Computed values

Within LDA, cubic rocksalt (B1) Al0.75Sc0.25N with 2.08% lutetium substitution on the cation sublattice (unstressed, disorder represented by a single Al35Sc12LuN48 quasirandom cell) (remark: the same calculation in r2SCAN+rVV10 missed its lab check) is found to have a ΔE relative to wurtzite of 57.1 meV per formula unit.
Within r²SCAN, zinc blende AlN with Zn on 25% of the cation sites and Zr on 25% of the cation sites (stress-free, one quasi-random Al24Zn12Zr12N48 cell) (remark: not checked against measurements) is found to have a ΔE relative to wurtzite of 60.9 meV per formula unit.
Within HSE06 on r2SCAN+rVV10 geometries, Mg-Zr co-doped h-BN-like GaN (4.17% Mg, 4.17% Zr of cation sites), constrained to be planar (unstressed, disorder represented by a single Ga44Mg2Zr2N48 quasirandom cell) (remark: not checked against measurements) is found to have a ΔE relative to wurtzite of 415.7 meV per formula unit.
zb-Ga0.75Sc0.25N:O (12.5% of anion sites) with compensating cation vacancies (4.17% of cation sites) (unstressed, disorder represented by a single Ga34Sc12N42O6 quasirandom cell) was studied in HSE06 on r2SCAN+rVV10 geometries (remark: not checked against measurements), where its ΔE relative to wurtzite equals 59.6 meV per formula unit.
Within HSE06 on r2SCAN+rVV10 geometries, magnesium and silicon co-doped zinc blende AlN, 4.17 at.% Mg and 4.17 at.% Si on the cation sublattice (unstressed, disorder represented by a single Al44Mg2Si2N48 quasirandom cell) (remark: not checked against measurements) is found to have a ΔE relative to wurtzite of 60.3 meV per formula unit.
h-GaN (layers fixed flat) with 16.7% Sc on the cation sublattice in fully substituted c-axis columns (Ga40Sc8N48 supercell, zero stress) was studied in r²SCAN (remark: not checked against measurements), where its ΔE relative to wurtzite equals 353.6 meV per formula unit.
Within PBEsol, cubic rocksalt (B1) GaN with 4.17% antimony substitution on the cation sublattice (unstressed, disorder represented by a single Ga46Sb2N48 quasirandom cell) (remark: the same calculation in r2SCAN+rVV10 missed its lab check; an electronic state is unsure; a structure has almost no gap, so the k-mesh may be too coarse) is found to have a ΔE relative to wurtzite of 791.4 meV per formula unit.
magnesium and titanium co-doped GaN, rocksalt phase, at 12.5% and 12.5% of the cation sites, respectively (unstressed, disorder represented by a single Ga36Mg6Ti6N48 quasirandom cell) was studied in r2SCAN+rVV10 (remark: this method missed its lab check), where its ΔE relative to wurtzite equals 529.8 meV per formula unit.
sphalerite-type AlN with In occupying 33.3% of the cation sublattice (unstressed, disorder represented by a single Al32In16N48 quasirandom cell) was studied in LDA (remark: not checked against measurements), where its ΔE relative to wurtzite equals 14.4 meV per formula unit.
Within HSE06 on r2SCAN+rVV10 geometries, La-doped layered hexagonal Al0.75Sc0.25N (16.7% of cation sites, layers held flat) (unstressed, disorder represented by a single Al28Sc12La8N48 quasirandom cell) (remark: not checked against measurements) is found to have a ΔE relative to wurtzite of 177.5 meV per formula unit.
Within HSE06 on r2SCAN+rVV10 geometries, Y-doped layered hexagonal Al0.67Sc0.33N (4.17% of cation sites, layers held flat) (unstressed, disorder represented by a single Al30Sc16Y2N48 quasirandom cell) (remark: not checked against measurements) is found to have a ΔE relative to wurtzite of 84.2 meV per formula unit.
Within r2SCAN+rVV10, sphalerite-type Al0.75Sc0.25N with Ga occupying 16.7% of the cation sublattice (unstressed, disorder represented by a single Al28Sc12Ga8N48 quasirandom cell) (remark: not checked against measurements) is found to have a ΔE relative to wurtzite of 89.8 meV per formula unit.
Cr-doped layered hexagonal AlN (50% of cation sites, layers held flat) (unstressed, disorder represented by a single Al24Cr24N48 quasirandom cell) was studied in HSE06 on r2SCAN+rVV10 geometries (remark: not checked against measurements; a structure wasn't relaxed in its final electronic state; an electronic state is unsure; a structure has almost no gap, so the k-mesh may be too coarse; sensitive to the k-mesh or electronic state), where its ΔE relative to wurtzite equals -49.8 meV per formula unit.
cubic rocksalt (B1) Al0.75Sc0.25N with 16.7% yttrium substitution on the cation sublattice (unstressed, disorder represented by a single Al28Sc12Y8N48 quasirandom cell) was studied in r²SCAN (remark: the same calculation in r2SCAN+rVV10 missed its lab check), where its ΔE relative to wurtzite equals 190.5 meV per formula unit.
sphalerite-type AlN with Sc occupying 20.8% of the cation sublattice (unstressed, disorder represented by a single Al38Sc10N48 quasirandom cell) was studied in LDA (remark: not checked against measurements), where its ΔE relative to wurtzite equals 85.2 meV per formula unit.
Within HSE06 on r2SCAN+rVV10 geometries, GaN in the zinc blende structure with compensating vacancy concentrations of 2.08% on the cation sublattice and 2.08% on the nitrogen sublattice (Ga47N47 supercell, zero stress) (remark: not checked against measurements; a structure wasn't relaxed in its final electronic state; sensitive to the k-mesh or electronic state) is found to have a ΔE relative to wurtzite of 29.4 meV per formula unit.